Calculations on Ta substituting for Nb in TiNbAl2 (P4/mmm) (1 in 8) with r2SCAN+SOC yield a near-Fermi-level density of states (DOS, window half-width ≈ 0.4 eV) of 0.562 states/eV per atom.